Computed values

B3LYP-D4/C-PCM with no outer waters gives aqueous-phase [Sb(H2PO4)(OH)2(H2O)2] (roughly square pyramidal, singlet, ligand bound by 1 phosphoryl O, protonated at phosphoryl O ×2; ligand, in any protonation state: phosphate) a bond length from Sb to the ligand's phosphoryl O of 2.138 Å, a shortest bond length from Sb to hydroxide of 2.039 Å, a longest bond length from Sb to hydroxide of 2.051 Å, a shortest bond length from Sb to water of 2.575 Å and a longest bond length from Sb to water of 2.750 Å.